DFT results

Task: estimate the r²SCAN+rVV10 result for Mn3Ni2Si (space group Fd-3m, No. 227) (under biaxial strain of +1.5% in the (001) plane, other dimensions fixed).
Answer: magnetic moment 1.95 μ_B/atom